tetragonal Li2MgHgAs2 (P-4m2); r2SCAN; mass density 5.32 g/cm3; energy above the convex hull of competing phases 11 meV atom⁻¹; energy of cohesion 2.47 eV/atom
rhombohedral Zr5B6H4 (R-3m); PBE; V/N 9.8 Å^3/atom
orthorhombic Zr3S4 (Cmmm); r2SCAN; V/N 19.7 Å^3/atom
Li2VF4 (Cmmm); r²SCAN+U; theoretical E_g (direct) 3.60 eV